Computed values

DFT (LDA) gives In3P2As (P3m1) (under biaxial strain of +2% in the (0001) plane) a volume of 26.3 Å³ per atom. PET-OMat-S+D3(BJ) (machine-learned potential) predicts that Cd2PI (R3m) (+1.5% biaxial strain in the (0001) plane) has a volume of 31.9 Å³ per atom.